Q: What does HSE06+D3 give for CH4N2Se (P21212) (at 1 GPa)?
A: The computed electronic band gap is 3.6 eV.

Q: What does M11 give for C4Cl3CoO4Si (R3)?
A: The computed electronic band gap is 10.9 eV.

Q: What does HSE06+D3 give for IrNO2F6 (Cmmm)?
A: The computed electronic band gap is 1.9 eV.

Task: estimate the DFT (PBEsol) result for tetragonal monostrontium ruthenate (I4/mcm) (-1.2% biaxial strain in the (100) plane).
Answer: computed electronic band gap 0.0 eV
In experiments on unstrained SrRuO3 (phase not stated), the band gap is 0 eV (metallic, no gap).

Q: What does DFT (PBEsol) give for the hafnium zirconium nitride Hf3Zr2N4 (C2/m) (at 7.5 GPa)?
A: The computed electronic band gap is 0.0 eV.

Q: What does DD-PBE0 give for the strontium zirconium tin oxide Sr2ZrSnO6 (P21/c)?
A: The computed electronic band gap is 6.4 eV.

Q: What does HSE06 hybrid DFT give for carbon bisulfide (P42/mnm)?
A: The computed electronic band gap is 3.7 eV.

Q: What does HSE06 hybrid DFT give for intermetallic WCo3CuAl3 (P4mm)?
A: The computed electronic band gap is 0.0 eV.

Q: What does TASK give for the magnesium vanadium oxide Mg3VO4 (Cmmm)?
A: The computed electronic band gap is 2.7 eV.

Q: What does LMBJ give for the calcium nitride CaN6 (Fddd) (-3.6% biaxial strain in the (100) plane)?
A: The computed electronic band gap is 4.6 eV.

Task: estimate the M06-SX result for the magnesium mercury sulfide MgHg3S4 (R3m) (+0.8% biaxial strain in the (0001) plane).
Answer: computed electronic band gap 1.1 eV

Task: estimate the r2SCAN meta-GGA result for intermetallic V2Pd3Au3 (Fmmm).
Answer: computed electronic band gap 0.0 eV

Task: estimate the HSE06 hybrid DFT result for BaIrPtO6 (P312) (+1% biaxial strain in the (0001) plane).
Answer: computed electronic band gap 1.1 eV

Task: estimate the GW (G₀W₀@r2SCAN) result for Sn5S2Se2Te (R3m) (+1.6% biaxial strain in the (10-10) plane).
Answer: computed electronic band gap 0.1 eV

Task: estimate the PBEsol+D3(BJ) result for La2AsN (P4/mmm).
Answer: computed electronic band gap 0.0 eV

Q: What does CAM-B3LYP give for PtS (P42/m) (+2% biaxial strain in the (100) plane)?
A: The computed electronic band gap is 3.9 eV.
Experiment gives unstrained PtS (tetragonal, B17, P42/mmc) an optical gap of 0.8 eV (polycrystal).